First-principles data

bare W(110) versus amorphous Si3N4 with 4.3 NH2 and 4.3 NH per nm², initial uptake of trichloro(cyclopentadienyl)hafnium after the inhibitor acetic acid (100 Pa; a full layer wherever it stays), precursor at 10 Pa by transition-state theory on r²SCAN+rVV10 (no better than guessing on published processes) (remark: this method missed its lab check on sticking probabilities; first steps on ideal surfaces, not a film's selectivity; one patch of a glass that a learned potential made; the limits are for a further step that takes 1 s or no time; the slab has a lower form; this approach missed its lab check on selectivity; uptake on Si3N4 may be too low; uptake on W(110) is rough) → lower limit of log10 of the uptake rate on W(110) over that on Si3N4 (150 °C) -19.7, lower limit of log10 of the uptake rate on W(110) over that on Si3N4 (250 °C) -18.0, lower limit of log10 of the uptake rate on W(110) over that on Si3N4 (350 °C) -16.9, upper limit of log10 of the uptake rate on W(110) over that on Si3N4 (150 °C) -12.7, upper limit of log10 of the uptake rate on W(110) over that on Si3N4 (250 °C) -9.9, upper limit of log10 of the uptake rate on W(110) over that on Si3N4 (350 °C) -8.0
unsupported 2-cation-layer ZrO$_2$ (111) slab cleaved from the cubic Fm-3m phase, pristine surface, fixed symmetry by one-shot HSE06 on r²SCAN+rVV10 orbitals and geometries (remark: this method missed its lab check; keeps its phase only while its symmetry is held; the k-mesh can miss a band edge) → ionisation energy (from the bulk band edge, mean of both faces) 7.72 eV
pristine Ru(0001), reaction Ru(tmm)(CO)3 → Ru(tmm)(CO)2* + CO* (Ru(tmm)(CO)3 = tricarbonyl(trimethylenemethane)ruthenium) at a full inhibitor layer of methanethiol (bound by MeSH → CH3S* + ½ H2; 6.3 per nm²), 1.57 nm² surface unit cell, gas-phase pressure of 10 Pa by transition-state theory on optB88-vdW//r²SCAN+rVV10 (remark: not checked against measurements; from a constrained structure, not a true saddle; the inhibitors move aside, over an unknown barrier; the top may be a constrained point on the way into the layer; with estimated vibrations) → Arrhenius activation energy of the reaction from the adsorbed state (250 °C) 1.95 eV, log10 of the rate constant of the reaction from the adsorbed state in s⁻¹ (250 °C) -5.9, log10 of the forward rate per site in s⁻¹, ignoring the reverse reaction (250 °C) -16.5
the gas-phase dissociative electron attachment e⁻ + GaCl(NEtMe) → GaCl⁻ + NEtMe by CCSD(T)//ωB97X-D3(BJ) (remark: not checked against measurements) → thermochemical threshold energy at 0 K 0.71 eV
2H-MoSe$_2$ (P63/mmc) substitutionally doped with tantalum to 3.2×10²⁰ cm⁻³ (2% of the molybdenum sites), bulk layered material, ordered neutral dopants, lattice constants fixed at pristine r2SCAN+rVV10 values, SOC neglected by r²SCAN on r²SCAN+rVV10 geometries (remark: the same calculation in HSE06 missed its lab check) → optical effective mass along c (undoped host with as many holes in rigid bands) 1.24 m_e, optical effective mass perpendicular to c (undoped host with as many holes in rigid bands) 0.864 m_e
amorphous InGaZnO4, In atom (bonded to 5 O at 2.06 to 2.22 Å), defect-free, quenched sample 2 by DFT-r2SCAN (remark: such values missed their lab check, which had only other elements; a learned potential made the glass) → quadrupole coupling C_Q of ¹¹⁵In -164 MHz, field-gradient asymmetry η 0.72
wurtzite gallium(III) nitride in P6$_3$mc, complex of a F substitutional on N and an O substitutional on N, most stable geometry for each charge state by DFT-r2SCAN (remark: the pair may not be bound; its two charges lie on unlike sites or axes; not checked against measurements) → transition level above valence band (+3/+1) 1.46 eV, pressure coefficient of the transition level's height above the valence band (+3/+1) -10 meV/GPa, pressure coefficient of the transition level's depth below the conduction band (+3/+1) 46 meV/GPa
Br atom loss from gaseous RuCl2Br2 to form RuCl2Br by ωB97M-V//ωB97X-D3(BJ) (remark: not checked against measurements) → bond dissociation energy at 0 K 1.80 eV
amorphous SiO$_2$ surface with an F coverage of 4.1 nm⁻², reaction Si* + F* + SiH4(g) → SiH* + SiH3F(g) at a top Si atom (originally bonded to 3 O and 1 F), 1.45 nm² surface cell by r²SCAN+rVV10 (remark: not checked against measurements; one patch of a glass that a learned potential made) → reaction energy of the ligand's uptake 0.30 eV
cubic indium(III) phosphide in F-43m, Ti substitutional on In by DFT-HSE06 (remark: this method missed its lab check on levels) → zero phonon line (electron capture at charge +1) 0.85 eV, relaxation energy (electron capture at charge +1) 0.19 eV, mean phonon energy (electron capture at charge +1) 35 meV, lower bound on the Huang Rhys factor (electron capture at charge +1) 5.4, classical barrier to nonradiative capture (electron capture at charge +1) 0.58 eV, emission peak if radiative (electron capture at charge +1) 0.66 eV
OH-terminated disordered RuO$_2$ layer on Ru(0001) at 3.8 OH/nm², modelling native ruthenium oxide, tetrakis(dimethylamido)hafnium adsorbed on a full inhibitor layer of (dimethylamino)trimethylsilane (bound by SiMe3(NMe2) + H* → SiC3H9* + C2H7N; 2.5 per nm²), less one molecule per cell,, 1.57 nm² supercell by optB88-vdW//r²SCAN+rVV10 (remark: not checked against measurements; its electronic state is in doubt; one patch of a glass that a learned potential made) → molecular adsorption energy (negative if bound) -1.25 eV
wurtzite Al$_{0.75}$Sc$_{0.25}$N with 4.17% Mg and 4.17% Si on the cation sublattice, single-domain, fully relaxed Al$_{32}$Sc$_{12}$Si$_2$Mg$_2$N$_{48}$ supercell, one special quasi-random structure by r²SCAN+rVV10 (remark: not checked against measurements) → elastic constant C11 326 GPa, elastic constant C12 148 GPa, elastic constant C13 128 GPa, elastic constant C33 244 GPa, elastic constant C44 104 GPa
wurtzite-type ZnO with cadmium substituted on 25% of the cation sites, (0001) film, biaxial strain ε = +2%, one Zn$_{36}$Cd$_{12}$O$_{48}$ quasirandom cell, no domain walls by r²SCAN+rVV10 (remark: not checked against measurements) → elastic constant C11 184 GPa, elastic constant C12 120 GPa, elastic constant C13 106 GPa, elastic constant C33 147 GPa, elastic constant C44 35 GPa
2H-MoS$_2$ (P63/mmc) substitutionally doped with niobium to 3.7×10²⁰ cm⁻³ (2% of the molybdenum sites), bulk layered material, ordered neutral dopants, lattice constants fixed at pristine r2SCAN+rVV10 values, SOC neglected by TASK on r²SCAN+rVV10 geometries (remark: not checked against measurements) → dopant scattering potential for holes (rms matrix element times cell volume, between states 0.46 Å⁻¹ apart and 0.31 eV from the band edge) 110 eV Å³
Si(100)-(2×1), with one F on each dimer atom, C atom (bonded to H, N and C; one of 2 alike) of intact adsorbed pyridine, coverage 0.85 per nm² by HSE06 ΔSCF on r²SCAN+rVV10 geometries (remark: not checked against measurements; at best metastable, as a reacted form is lower; less sure, as electrons probably drifted into a level that the hole pulls down) → core-level C 1s binding-energy shift (relative to C bonded to H, N and C in gaseous pyridine) 0.95 eV
α-Al2O3 in R-3c, Cl on O's site next to interstitial O, in its lowest form at each charge by DD-r²SCAN (remark: not checked against measurements) → relaxation volume (charge +1, Fermi level at the valence band top) 20.9 Å³, relaxation volume (charge +1, Fermi level at the conduction band bottom) 29.0 Å³, slope of the formation energy with tensile biaxial strain in the (001) plane (charge +1, Fermi level at the valence band top) -532 meV/%, slope of the formation energy with tensile strain under uniaxial stress along [100] (charge +1, Fermi level at the valence band top, minimum over orientations) -259 meV/%, slope of the formation energy with tensile strain under uniaxial stress along [100] (charge +1, Fermi level at the valence band top, maximum over orientations) -114 meV/%
cubic diamond (carbon), substitutional Y, most stable geometry for each charge state by DFT-HSE06 → change in formation energy at a hydrostatic volume change of -1.5% (charge -1, Fermi level at the valence band top) 765 meV, change in formation energy at a hydrostatic volume change of +1.5% (charge -1, Fermi level at the valence band top) -751 meV, change in formation energy at -2% biaxial strain in the (001) plane in the most favourable orientation (charge -1, Fermi level at the valence band top) 1618 meV, change in formation energy at +2% biaxial strain in the (001) plane in the most favourable orientation (charge -1, Fermi level at the valence band top) -2043 meV, change in formation energy at -1% strain under uniaxial stress along [110] in the most favourable orientation (charge -1, Fermi level at the valence band top) 353 meV, change in formation energy at +1% strain under uniaxial stress along [110] in the most favourable orientation (charge -1, Fermi level at the valence band top) -528 meV
bare Cu(111) surface, surface Cu atom (bonded to 9 Cu, and to C of the adsorbate; level with the adsorbate-free surface's top heavy atom) beside intact adsorbed HCHO, adsorbed at a surface density of 1.14 × 10¹⁴ per cm² by r²SCAN ΔSCF on r²SCAN+rVV10 geometries → core-level Cu 2p3/2 binding energy (from the Fermi level, calibrated to one measured line) 932.95 eV, core-level Cu 2p3/2 binding-energy shift (relative to the substrate's own line) 0.15 eV, initial-state part of the Cu 2p3/2 shift (relative to the substrate's own line) 0.33 eV, final-state (screening) part of the Cu 2p3/2 shift (relative to the substrate's own line) -0.18 eV
gaseous boron trichloride (BCl3), Cl atom (bonded to B; one of 3 alike), isolated molecular species by PBEsol ΔSCF on r²SCAN+rVV10 geometries → core-level Cl 2p3/2 binding energy (from the vacuum level, calibrated to one measured line) 206.87 eV, core-level Cl 2p3/2 binding-energy shift (relative to Cl bonded to H in gaseous HCl) -0.52 eV
reaction cyclo[C(CCH2)CCHCHCH]* → cyclo[CCCHCHCH]* + CH2C* on Si-terminated NiSi2(111) by harmonic transition-state theory on optB88-vdW//rev-vdW-DF2 (remark: the same calculation in rev-vdW-DF2 missed its lab check on barriers) → log10 of the forward rate constant in s⁻¹ (200 °C) -3.4, log10 of the forward rate constant in s⁻¹ (300 °C) -0.5, log10 of the forward rate constant in s⁻¹ (400 °C) 1.5, log10 of the backward rate constant in s⁻¹ (300 °C, per site at unit coverages) 4.5
SiF$_2$_ads → SiF_ads + F_ads on silicon-terminated CoSi$_2$(111) by rev-vdW-DF2 (remark: this method missed its lab check) → activation barrier from the adsorbed reactant 1.03 eV, energy of the transition state relative to the gas-phase reactant -0.98 eV
diamond-cubic germanium, Zn interstitial defect, spin state with total moment 0 μB for defect charge +2 and 1 μB for defect charge +1 by DFT-HSE06 (remark: such values missed their lab check) → relaxation energy (charge +2, from the geometry of charge +1) 0.01 eV, Huang Rhys factor (charge +2, from the geometry of charge +1) 0.72, effective phonon energy (charge +2, along the +2/+1 configuration coordinate) 19 meV, relaxation energy (charge +1, from the geometry of charge +2) 0.01 eV, Huang Rhys factor (charge +1, from the geometry of charge +2) 0.71, effective phonon energy (charge +1, along the +2/+1 configuration coordinate) 19 meV
reaction Al(CH3)3* → Al(CH3)2* + CH3* on Al-terminated θ-CuAl2(001) precovered with 15.7 Al per nm², surface cell area 1.46 nm² by harmonic transition-state theory on optB88-vdW//rev-vdW-DF2 (remark: the same calculation in rev-vdW-DF2 missed its lab check on clean surfaces' barriers; the surface itself rearranges; an adsorbed state may be short-lived) → log10 of the forward rate constant in s⁻¹ (200 °C) 12.6, log10 of the forward rate constant in s⁻¹ (300 °C) 12.7, log10 of the forward rate constant in s⁻¹ (400 °C) 12.7
surface reaction SiH$_2$F$_2$_ads → SiHF$_2$_ads + H_ads on single-crystal Ir(211) by rev-vdW-DF2 (remark: not checked against measurements) → reaction energy (each species adsorbed separately) -1.86 eV
gaseous Rh(hfac)(cod), name: (1,5-cyclooctadiene)(hexafluoroacetylacetonato)rhodium by ωB97M-V//ωB97X-D3(BJ) → Rh 4d share of the orbital emptied by vertical ionization 86 %, Rh 5s share of the orbital emptied by vertical ionization 5 %, root-mean-square radius of the orbital emptied by vertical ionization 1.2 Å
gaseous MoH2(CH3)Cp by ωB97X-D3(BJ) → dipole moment 2.56 D
gaseous OiPr⁻, singlet, anion of: isopropoxyl radical by ωB97X-D3(BJ) → Hirshfeld charge on each CH3 group -0.15 e, Hirshfeld charge on the CH group -0.12 e, Hirshfeld charge on the O atom -0.57 e
clean gold (111) surface, ordered monolayer of the carboxylic acid C13H26O2 (R-COOH → RCOO* + ½ H2, R = dodecyl) by BEEF-vdW on rev-vdW-DF2 geometries (remark: not checked against measurements; without the herringbone reconstruction; a small difference, which magnifies errors) → reaction energy per added molecule (on going from 3.92 to 4.58 per nm², negative if favourable) -1.6 eV, reaction energy per added molecule (on going from 4.58 to 5.49 per nm², negative if favourable) 1.6 eV
isolated slab with 8 metal-atom layers built from bulk ferroelectric Pca21 Hf$_{0.5}$Zr$_{0.5}$O$_2$ in the (001) orientation, bare slab with optimized in-plane lattice, c as the polar axis, Hf planes alternating with Zr planes, areas and positive/negative faces defined as cut by HSE06 on r²SCAN+rVV10 geometries (remark: not checked against measurements; the film left that phase as it relaxed, and what it became depends on the search) → excess energy per surface area (mean of both faces, relative to the crystal) 0.841 J/m², energy relative to the bulk monoclinic (P21/c) phase 240.6 meV per cation, vacuum level at the polarization's positive face minus that at its negative face 0.01 eV
reaction Ir(acac)(CO)2(g) + AlH(CH3)2(g) → IrAl(s) + CH3C(O)CHCCH2(g) + 1/3 CH3CCH(g) + 3 CO(g) + 10/3 H2(g), acac: acetylacetonate by rev-vdW-DF2 (remark: this method missed its lab check, putting depositions too far uphill) → electronic reaction energy 3.76 eV, reaction free energy with each gas at 1 bar (200 °C) -0.51 eV, reaction free energy with each gas at 1 bar (300 °C) -1.25 eV, reaction free energy with each gas at 1 bar (400 °C) -1.99 eV
hexagonal palladium silicide in P-62m, substrate-free layer, 0.9 nm thick, parallel to the (0001) plane, 5 atomic layers thick, each surface Pd/Si-terminated and cut 1.75 Å above the underlying Pd/Si layer, T = 300 K, current in the [1-100] direction by DFT-r2SCAN (remark: not checked against measurements) → ballistic conductance per width 3.78 G₀/nm, ballistic conductance per cross-sectional area 0.327 ×10¹⁵ S/m², ratio to the bulk's ballistic conductance per area 0.932, ratio to the bulk's conductivity (at the same constant relaxation time) 0.860
borosilicate glass (Si$_{30}$B$_8$O$_{72}$ model, Si:B = 15:4), reaction B-O + HF → B-F + H-O of one molecule with one B-O bond, for one 1.37 Å B–O bond chosen for a low-energy transition state, attacked B bonded to 3 O, leaving O bonded to 1 B and 1 Si with a bond angle of 124° by transition-state theory on r²SCAN+rVV10 (remark: not checked against measurements; the glass is a bond-switching model; may be several orders of magnitude too high; no tunnelling or back reaction) → log10 of the rate constant in s⁻¹ (once the molecule is beside the bond, 25 °C) -1.2, log10 of the rate per bond in s⁻¹ (in equilibrium with the gas at 1 bar, 25 °C) -1.2